Calculated properties

Compound & Space group & System & Functional & Remark & Result \\
\hline
cubic BP & - & (110) face, thickness t = 14.4 Å & PBE & - & ionization potential 5.30 eV \\
orthorhombic Ni$_3$Sb & - & - & vdW-DF2 & - & computed band gap 0.00 eV \\
Cd$_2$ZnCl$_6$ & C2/m & 2D slab, 1 layer thick & PBEsol+D3(BJ) & - & ionization potential 7.90 eV \\
InGa$_2$AlSb$_4$ & P1 & neutral Ga$_{\mathrm{i}}$, relative to the pure elements, supercell of 32 atoms & r2SCAN & doubtful & formation energy 1.85 eV \\
In$_4$Ga$_2$Al$_2$SbAs$_7$ & Amm2 & - & PBE+D3(BJ) & - & energy of mixing from In2GaAlSb4 and In2GaAlAs4 in the Pmm2 structure 5.605 meV/atom \\
NiAl & - & (110) film, about 8 Å thick & PBEsol & - & lattice constant a 2.862 Å; lattice constant b 4.047 Å; mean distance to the nearest neighbour 2.432 Å; height between the outermost atoms 6.228 Å \\
Fe2PtNi & Pmmm & (110) surface, 4.2 Å film & optB88-vdW & - & magnetic moment 1.79 μB/atom \\
zincblende GaSb & - & (110) face, thickness t = 4.4 Å & PBE & - & surface energy 0.36 J/m2 \\
YNbO$_4$ & P2/c & neutral v$_{\mathrm{O}}$ (4-fold site), 24-site supercell & PBEsol & - & largest shift of a host atom 0.096 Å \\
SiSn & P6$_3$/mmc & (11$\bar{2}$0) face, thickness t = 3.8 Å & PBE & - & density of states within about 0.2 eV of the Fermi level 0.621 states/eV per atom \\
WMo$_3$SSe$_7$ & Cm & 2D slab, number of layers: 2 & r²SCAN+D3(BJ) & - & computed band gap 1.28 eV \\
TiO2 & C2221 & neutral O vacancy (site 1 of 3), 36-atom cell, O-rich & MACE-MPA-0 (machine-learned potential) & - & formation energy 5.58 eV \\
Ni$_2$TlSe$_2$ & I4/mmm & (101) face, thickness t = 11.0 Å & r2SCAN & - & work function 4.95 eV \\
InGaSbAs & Pm & - & PET-MAD-S 1.6 (machine-learned potential) & - & formation energy -0.27 eV/atom \\
L12 Pd$_3$Au & - & - & r2SCAN & - & bulk modulus 178 GPa \\
OsPt4 & R-3m & neutral Pt vacancy (next to 12 Pt), 35-atom cell, Pt-rich & r²SCAN+SOC & doubtful: it includes the strain energy of another functional's geometry & formation energy 0.89 eV \\